Calculated properties

## freestanding (-111)-oriented monoclinic HfO2 (P21/c) thin film with a thickness of 6 cation layers, lutetium doping in the second cation plane, 2 Lu in place of Hf plus 1 O vacancy per 44 Å², bare surfaces
r2SCAN+rVV10 results
remark: this method missed its lab check
segregation energy from the film's middle (negative if favorable): -0.201 eV per Lu